Q: What does DFT-r2SCAN give for marcasite-type ruthenium dinitride?
A: The shear modulus is 181 GPa and the E is 454 GPa.